Cr7LaBa8F40 (P1), gap: own, wavelength: 589, thickness: 500
functional: r2SCAN+U with independent particles and r2SCAN+U's gap, at 589 nm
n at 589 nm (for ħω < direct Eg): 1.64
birefringence at 589 nm (if below the direct band gap): 0.021

Tl5BiTe4 (C2/m)
functional: r2SCAN
modulus of rigidity (G): 7 GPa
elastic modulus (E): 20 GPa